Calculated properties

DFT (r2SCAN) gives B-decorated Σ7 (21$\bar{3}$0)[0001] STGB of HCP Ru (with 1.64 solute atoms per square nanometre) (remark: this method missed its lab check) a segregation energy from its most stable site in bulk Ru (negative if bound) (most stable site) of -1.95 eV.